DFT results

Crystal & Space group & Functional & Result \\
\hline
C4H16Cl6N2Ti & Pnnm & r2SCAN+rVV10 & mean Bader basin volume (N) 10.2 Å³; mean Bader basin volume (H) 5.4 Å³; mean Bader basin volume (Ti) 8.2 Å³; mean Bader basin volume (C) 9.7 Å³; mean Bader basin volume (Cl) 31.3 Å³ \\
RhSi₃As₂ & P1 & r²SCAN & mean Bader basin volume (Rh) 19.2 Å³; mean Bader basin volume (Si) 14.0 Å³; mean Bader basin volume (As) 23.5 Å³ \\